Crystal; Case; Theory; Remark; Result
the reaction SiI2OC(CH3)(CHC(CH3)(O))* → acac* + SiI2* on Co/Si-terminated CoSi2(110); acac: acetylacetonate; harmonic transition-state theory on optB88-vdW//rev-vdW-DF2; "the same calculation in rev-vdW-DF2 missed its lab check on barriers; an adsorbate has partly split"; base-10 logarithm of the per-site reverse rate constant in s⁻¹ at 300 °C and unit coverages 8.9
a-InGaZnO (In:Ga:Zn = 2:1:3); "Zn atom (neighbours O at 1.93, 2.02 and 2.05 Å; H at 1.59 Å; nearest metal In at 2.82 Å; 1.59 Å from the defect) at an O vacancy holding two H (charge 0; as two H on metals; the missing O was bonded to 1 Ga and 3 Zn; nearest metals Zn at 1.9 Å, Zn at 2.0 Å, Zn at 2.5 Å, Ga at 3.2 Å and Zn at 3.3 Å)"; r2SCAN ΔSCF; "not checked against measurements; a learned potential made the glass"; Zn 2p core-level binding energy shift relative to the Zn average in the defect-free film -0.04 eV